According to r2SCAN+U, calcium lanthanum nickel oxide (CaLaNiO4) (space group I4mm) has a Ca 3d projected DOS at the Fermi level (states/eV per Ca atom) of 0.010, a La 5d projected DOS at the Fermi level (states/eV per La atom) of 0.017, a La 4f projected DOS at the Fermi level (states/eV per La atom) of 0.008, a Ni 3d projected DOS at the Fermi level (states/eV per Ni atom) of 0.24 and an O 2p projected DOS at the Fermi level (states/eV per O atom) of 0.14.

According to r2SCAN+rVV10, KCaGeBr5 (space group C2/c) has a NN Ge–Br separation of 2.55 angstrom, a NN Ca–Br separation of 2.85 angstrom and a NN K–Br separation of 3.26 angstrom.